CuAl2 [I4/mcm], free-standing 1.7 nm thick (100) film, 17 atomic layers, both faces Al-terminated and cut 1.09 Å above the next Al layer, 300 K, current along [001] by RPBE on rescaled r2SCAN geometries (remark: not checked against measurements) -> Sharvin conductance per unit width 19.9 G₀/nm, ballistic conductance per unit cross-sectional area 0.888 ×10¹⁵ S/m², per-area ballistic conductance ratio (G/A)/(G/A)_bulk 0.787, ratio of electrical conductivity to that of the bulk for a common constant relaxation time 0.641
molybdenum phosphide MoP [P6̄m2, hexagonal], free-standing (0001) slab, 1.43 nm thick,, 9-atomic-layer slab, Mo termination on both surfaces, 300 K, current ∥ [11̄00] by PBEsol on rescaled r2SCAN geometries (remark: not checked against measurements) -> ballistic conductance per unit width at E − EF = -0.2 eV 14.0 G₀/nm, ballistic conductance per unit width at E − EF = -0.1 eV 12.7 G₀/nm, ballistic conductance per unit width at E − EF = +0.1 eV 10.8 G₀/nm, ballistic conductance per unit width at E − EF = +0.2 eV 11.1 G₀/nm
Mo [Im-3m], free-standing 1.12 nm thick (110) film, 5 atomic layers, with 7.1 F atoms/nm² adsorbed in an ordered layer on the top face, 300 K, current along [1-1-1] by RPBE on rescaled r2SCAN geometries (remark: not checked against measurements) -> ballistic conductance per unit width at E − EF = -0.2 eV 15.2 G₀/nm, ballistic conductance per unit width at E − EF = -0.1 eV 15.5 G₀/nm, ballistic conductance per unit width at E − EF = +0.1 eV 15.2 G₀/nm, ballistic conductance per unit width at E − EF = +0.2 eV 16.0 G₀/nm
Os [P6₃/mmc, hexagonal], free-standing (101̄0) slab, 1.9 nm thick,, 16 atomic layers thick, both Os surface layers 0.79 Å above the subsurface layer as cut, current in the [0001] direction at 300 K by r2SCAN meta-GGA (remark: not checked against measurements; magnetic here, unlike the bulk, perhaps spuriously; functionals differ widely on its moments) -> ballistic conductance per unit width at E − EF = -0.2 eV 26.4 G₀/nm, ballistic conductance per unit width at E − EF = -0.1 eV 25.2 G₀/nm, ballistic conductance per unit width at E − EF = +0.1 eV 23.6 G₀/nm, ballistic conductance per unit width at E − EF = +0.2 eV 22.8 G₀/nm
Rh [Fm3̄m, cubic], free-standing (100) slab, 1.14 nm thick,, 6 atomic planes, ordered array of 6.9 H adatoms per nm² on the upper surface, at 300 K, current flow in the [011] direction by RPBE on rescaled r2SCAN geometries (remark: not checked against measurements) -> ballistic conductance per unit width at E − EF = -0.2 eV 20.9 G₀/nm, ballistic conductance per unit width at E − EF = -0.1 eV 20.3 G₀/nm, ballistic conductance per unit width at E − EF = +0.1 eV 20.0 G₀/nm, ballistic conductance per unit width at E − EF = +0.2 eV 21.9 G₀/nm
Ag [Fm3̄m, cubic], free-standing (111) slab, 1.19 nm thick,, 5-atomic-layer film with current flowing along [101̄] at 300 K by RPBE on rescaled r2SCAN geometries (remark: not checked against measurements) -> Sharvin conductance per unit width 13.8 G₀/nm, ballistic conductance per unit cross-sectional area 0.878 ×10¹⁵ S/m², per-area ballistic conductance ratio (G/A)/(G/A)_bulk 1.01, ratio of electrical conductivity to that of the bulk for a common constant relaxation time 0.982
CoSi2 [Fm-3m], free-standing 0.71 nm thick (100) film, 5 atomic layers, both faces Si-terminated, with 7.1 Cl atoms/nm² adsorbed in an ordered layer on the top face, 300 K, current along [001] by PBEsol on rescaled r2SCAN geometries (remark: not checked against measurements) -> ballistic conductance per unit width at E − EF = -0.2 eV 7.60 G₀/nm, ballistic conductance per unit width at E − EF = -0.1 eV 7.05 G₀/nm, ballistic conductance per unit width at E − EF = +0.1 eV 7.13 G₀/nm, ballistic conductance per unit width at E − EF = +0.2 eV 7.32 G₀/nm
Ni-Al compound NiAl [Pm3̄m, cubic], free-standing (111) slab, 1.07 nm thick,, 13 atomic layers, Al-terminated on both sides, ordered N adlayer of 7.1 atoms/nm² on the top surface, T = 300 K, transport along [101̄] by RPBE on rescaled r2SCAN geometries (remark: not checked against measurements) -> Sharvin conductance per unit width 6.97 G₀/nm, ballistic conductance per unit cross-sectional area 0.494 ×10¹⁵ S/m², per-area ballistic conductance ratio (G/A)/(G/A)_bulk 0.495, ratio of electrical conductivity to that of the bulk for a common constant relaxation time 0.305, ballistic conductance ratio G/G_clean (same crystallographic direction) 0.705
Ru-Al compound RuAl [Pm3̄m, cubic], free-standing (110) slab, 1.05 nm thick,, 5 atomic planes, ordered array of 7.9 F adatoms per nm² on the upper surface, at 300 K, current flow in the [001] direction by r2SCAN meta-GGA (remark: not checked against measurements; magnetic here, unlike the bulk, perhaps spuriously; functionals differ widely on its moments) -> Sharvin conductance per unit width 14.4 G₀/nm, ballistic conductance per unit cross-sectional area 1.06 ×10¹⁵ S/m², per-area ballistic conductance ratio (G/A)/(G/A)_bulk 0.837, ratio of electrical conductivity to that of the bulk for a common constant relaxation time 0.645, ratio of majority-spin to total ballistic conductance 46 %, ballistic conductance ratio G/G_clean (same crystallographic direction) 0.943
Ta [Im3̄m, cubic], free-standing (100) slab, 1.82 nm thick,, 11-atomic-layer film with current flowing along [011] at 300 K by PBEsol + non-self-consistent spin-orbit coupling on rescaled r2SCAN geometries (remark: not checked against measurements) -> Sharvin conductance per unit width 26.9 G₀/nm, ballistic conductance per unit cross-sectional area 1.16 ×10¹⁵ S/m², per-area ballistic conductance ratio (G/A)/(G/A)_bulk 0.641, ratio of electrical conductivity to that of the bulk for a common constant relaxation time 0.514
Pt [Fm3̄m, cubic], free-standing (110) slab, 0.69 nm thick,, 5-atomic-layer film with current flowing along [001] at 300 K by RPBE on rescaled PBEsol geometries (remark: not checked against measurements) -> ballistic conductance per unit width at E − EF = -0.2 eV 14.1 G₀/nm, ballistic conductance per unit width at E − EF = -0.1 eV 15.8 G₀/nm, ballistic conductance per unit width at E − EF = +0.1 eV 13.0 G₀/nm, ballistic conductance per unit width at E − EF = +0.2 eV 11.1 G₀/nm
tantalum nitride TaN [P6̄m2, hexagonal], free-standing (0001) slab, 1.3 nm thick,, 9-atomic-layer slab, Ta termination on both surfaces, 300 K, current ∥ [112̄0] by RPBE on rescaled r2SCAN geometries (remark: not checked against measurements; functionals differ widely on its moments) -> ballistic conductance per unit width at E − EF = -0.2 eV 11.0 G₀/nm, ballistic conductance per unit width at E − EF = -0.1 eV 10.2 G₀/nm, ballistic conductance per unit width at E − EF = +0.1 eV 7.05 G₀/nm, ballistic conductance per unit width at E − EF = +0.2 eV 5.53 G₀/nm
tungsten carbide WC [P6̄m2, hexagonal], free-standing (0001) slab, 0.99 nm thick,, 7-atomic-layer slab, W termination on both surfaces, 300 K, current ∥ [11̄00] by PBEsol on rescaled r2SCAN geometries (remark: not checked against measurements) -> ballistic conductance per unit width at E − EF = -0.2 eV 7.23 G₀/nm, ballistic conductance per unit width at E − EF = -0.1 eV 7.02 G₀/nm, ballistic conductance per unit width at E − EF = +0.1 eV 6.20 G₀/nm, ballistic conductance per unit width at E − EF = +0.2 eV 6.00 G₀/nm
RhAl [Pm-3m], free-standing 0.74 nm thick (100) film, 5 atomic layers, both faces Al-terminated, 300 K, current along [010] by RPBE on rescaled r2SCAN geometries (remark: not checked against measurements; functionals differ widely on its moments) -> Sharvin conductance per unit width 7.46 G₀/nm, ballistic conductance per unit cross-sectional area 0.766 ×10¹⁵ S/m², per-area ballistic conductance ratio (G/A)/(G/A)_bulk 1.60, ratio of electrical conductivity to that of the bulk for a common constant relaxation time 0.891, fraction of the ballistic conductance carried by the more conductive spin channel 50 %
Co [Fm3̄m, cubic], free-standing (100) slab, 1.73 nm thick,, 10-atomic-layer film with current flowing along [011] at 300 K by r2SCAN on rescaled PBEsol geometries (remark: not checked against measurements) -> Sharvin conductance per unit width 28.1 G₀/nm, ballistic conductance per unit cross-sectional area 1.24 ×10¹⁵ S/m², per-area ballistic conductance ratio (G/A)/(G/A)_bulk 0.952, ratio of electrical conductivity to that of the bulk for a common constant relaxation time 0.904, ratio of majority-spin to total ballistic conductance 47 %
Ir-Al compound IrAl [Pm3̄m, cubic], free-standing (111) slab, 1.82 nm thick,, 21-atomic-layer slab, Al termination on both surfaces, 300 K, current ∥ [12̄1] by RPBE on rescaled r2SCAN geometries (remark: not checked against measurements) -> ballistic conductance per unit width at E − EF = -0.2 eV 11.6 G₀/nm, ballistic conductance per unit width at E − EF = -0.1 eV 9.84 G₀/nm, ballistic conductance per unit width at E − EF = +0.1 eV 7.58 G₀/nm, ballistic conductance per unit width at E − EF = +0.2 eV 6.72 G₀/nm